Calculated properties

OH-terminated amorphous HfO₂ (6.7 OH nm⁻²), methoxo(methyl)bis(methylcyclopentadienyl)hafnium adsorbed on a full inhibitor layer of butylphosphonic acid (bound by BuPO3H2 + OH* → PC4H10O3* + H2O; 3.3 per nm²), 1.19 nm² periodic slab model by transition-state theory on optB88-vdW//r2SCAN+rVV10 (remark: not checked against measurements; one patch of a glass that a learned potential made; with estimated vibrations) => Arrhenius activation energy of molecular desorption at 250 °C 1.07 eV, log10 k_des (k_des in s⁻¹) for desorption of the intact molecule at 150 °C 6.0, log10 k_des (k_des in s⁻¹) for desorption of the intact molecule at 250 °C 8.5, log10 k_des (k_des in s⁻¹) for desorption of the intact molecule at 350 °C 10.1
clean (0001) surface of ruthenium, bis(cyclopentadienyl)ruthenium adsorbed on a full inhibitor layer of butanethiol (bound by BuSH → C4H9S* + ½ H2; 5.7 per nm²), 1.57 nm² periodic slab model by transition-state theory on r2SCAN+rVV10 (remark: not checked against measurements; with estimated vibrations) => Arrhenius activation energy of molecular desorption at 250 °C 0.40 eV, log10 of the prefactor of molecular desorption in s⁻¹ at 250 °C 16.3, log10 k_des (k_des in s⁻¹) for desorption of the intact molecule at 150 °C 11.5, log10 k_des (k_des in s⁻¹) for desorption of the intact molecule at 250 °C 12.4, log10 k_des (k_des in s⁻¹) for desorption of the intact molecule at 350 °C 13.0
OH-terminated amorphous SiO₂ (4.1 OH nm⁻²), butylsilane adsorbed, 1.45 nm² periodic slab model by transition-state theory on optB88-vdW//r2SCAN+rVV10 (remark: not checked against measurements; one patch of a glass that a learned potential made; the slab has a lower form) => Arrhenius activation energy of molecular desorption at 250 °C 0.83 eV, log10 k_des (k_des in s⁻¹) for desorption of the intact molecule at 150 °C 7.4, log10 k_des (k_des in s⁻¹) for desorption of the intact molecule at 250 °C 9.3, log10 k_des (k_des in s⁻¹) for desorption of the intact molecule at 350 °C 10.6, log10 k_des (k_des in s⁻¹) for desorption of the intact molecule at 450 °C 11.5
amorphous Si3N4 with 4.3 NH2 and 4.3 NH per nm², tricarbonyl(trimethylenemethane)ruthenium adsorbed on a full inhibitor layer of benzotriazole (bound by benzotriazole + NH2* → C6H4N3* + NH3; 3.4 per nm²), less one molecule per cell,, 1.16 nm² cell by transition-state theory on r2SCAN+rVV10 (remark: not checked against measurements; one patch of a glass that a learned potential made; the slab has a lower form; with estimated vibrations) => Arrhenius activation energy of molecular desorption at 250 °C 0.63 eV, log10 of the prefactor of molecular desorption in s⁻¹ at 250 °C 17.6, log10 k_des (k_des in s⁻¹) for desorption of the intact molecule at 150 °C 10.1, log10 k_des (k_des in s⁻¹) for desorption of the intact molecule at 250 °C 11.5, log10 k_des (k_des in s⁻¹) for desorption of the intact molecule at 350 °C 12.5
OH-terminated amorphous Al₂O₃ (7.2 OH nm⁻²), tetrakis(dimethylamido)hafnium adsorbed on a full inhibitor layer of bis(dimethylamino)dimethylsilane (bound by SiMe2(NMe2)2 + H* → SiC4H12N* + C2H7N; 1.8 per nm²), less one molecule per cell,, 1.11 nm² periodic slab model by transition-state theory on rev-vdW-DF2//r2SCAN+rVV10 (remark: not checked against measurements; crowded by its periodic images; one patch of a glass that a learned potential made; the slab has a lower form; with estimated vibrations) => Arrhenius activation energy of molecular desorption at 250 °C 1.15 eV, log10 k_des (k_des in s⁻¹) for desorption of the intact molecule at 150 °C 8.5, log10 k_des (k_des in s⁻¹) for desorption of the intact molecule at 250 °C 11.2, log10 k_des (k_des in s⁻¹) for desorption of the intact molecule at 350 °C 12.9
bare W(110), trimethylaluminium adsorbed on a full inhibitor layer of butanethiol (bound by BuSH → C4H9* + S* + ½ H2; 2.7 per nm²), 1.48 nm² cell by transition-state theory on rev-vdW-DF2//r2SCAN+rVV10 (remark: not checked against measurements; with estimated vibrations) => Arrhenius activation energy of molecular desorption at 250 °C 0.85 eV, log10 k_des (k_des in s⁻¹) for desorption of the intact molecule at 150 °C 9.1, log10 k_des (k_des in s⁻¹) for desorption of the intact molecule at 250 °C 11.1, log10 k_des (k_des in s⁻¹) for desorption of the intact molecule at 350 °C 12.4